DFT results

formula & method & remark & result \\
\hline
amorphous molybdenum-tungsten-boron (54 at.% Mo, 6 at.% W and 40 at.% B) & r2SCAN & a learned potential made the glass; this method failed its lab check & κ_tot at 100 K 2.04 W m⁻¹ K⁻¹; κ_tot at 150 K 2.91 W m⁻¹ K⁻¹; κ_tot at 200 K 3.74 W m⁻¹ K⁻¹; κ_tot at 250 K 4.56 W m⁻¹ K⁻¹; κ_tot at 400 K 7.05 W m⁻¹ K⁻¹; κ_tot at 500 K 8.72 W m⁻¹ K⁻¹ \\
amorphous Zr67W21Si12 & r2SCAN & a learned potential made the glass; this method failed its lab check & κ_tot at 100 K 1.95 W m⁻¹ K⁻¹; κ_tot at 150 K 2.77 W m⁻¹ K⁻¹; κ_tot at 200 K 3.55 W m⁻¹ K⁻¹; κ_tot at 250 K 4.31 W m⁻¹ K⁻¹; κ_tot at 400 K 6.61 W m⁻¹ K⁻¹; κ_tot at 500 K 8.16 W m⁻¹ K⁻¹ \\
amorphous zirconium-iridium-silicon-boron (56 at.% Zr, 14 at.% Ir, 5 at.% Si and 25 at.% B) & r2SCAN & a learned potential made the glass; this method failed its lab check & κ_tot at 600 K 7.63 W m⁻¹ K⁻¹ \\
amorphous nickel-tungsten-tantalum-boron (50 at.% Ni, 17 at.% W, 8 at.% Ta and 25 at.% B) & r2SCAN & a learned potential made the glass; this method failed its lab check & κ_tot at 100 K 1.91 W m⁻¹ K⁻¹; κ_tot at 150 K 2.72 W m⁻¹ K⁻¹; κ_tot at 200 K 3.49 W m⁻¹ K⁻¹; κ_tot at 250 K 4.25 W m⁻¹ K⁻¹; κ_tot at 400 K 6.48 W m⁻¹ K⁻¹; κ_tot at 500 K 7.95 W m⁻¹ K⁻¹ \\
amorphous Ca₃Al₂ & r2SCAN & a learned potential made the glass; this method failed its lab check & κ_tot at 100 K 1.38 W m⁻¹ K⁻¹; κ_tot at 150 K 1.95 W m⁻¹ K⁻¹; κ_tot at 200 K 2.50 W m⁻¹ K⁻¹; κ_tot at 250 K 3.04 W m⁻¹ K⁻¹; κ_tot at 400 K 4.65 W m⁻¹ K⁻¹; κ_tot at 500 K 5.74 W m⁻¹ K⁻¹ \\
amorphous Ni60B40 & r2SCAN & a learned potential made the glass; this method failed its lab check & κ_tot at 100 K 2.04 W m⁻¹ K⁻¹; κ_tot at 150 K 2.93 W m⁻¹ K⁻¹; κ_tot at 200 K 3.73 W m⁻¹ K⁻¹; κ_tot at 250 K 4.49 W m⁻¹ K⁻¹; κ_tot at 400 K 6.69 W m⁻¹ K⁻¹; κ_tot at 500 K 8.12 W m⁻¹ K⁻¹ \\
amorphous molybdenum-germanium (79 at.% Mo and 21 at.% Ge) & r2SCAN & a learned potential made the glass; some cells are partly ordered; this method failed its lab check & κ_tot at 100 K 2.27 W m⁻¹ K⁻¹; κ_tot at 150 K 3.24 W m⁻¹ K⁻¹; κ_tot at 200 K 4.15 W m⁻¹ K⁻¹; κ_tot at 250 K 5.04 W m⁻¹ K⁻¹; κ_tot at 400 K 7.72 W m⁻¹ K⁻¹; κ_tot at 500 K 9.53 W m⁻¹ K⁻¹ \\
amorphous zirconium-tantalum-silicon-nitrogen (50 at.% Zr, 10 at.% Ta, 5 at.% Si and 35 at.% N) & r2SCAN & a learned potential made the glass; this method failed its lab check & κ_tot at 600 K 6.19 W m⁻¹ K⁻¹ \\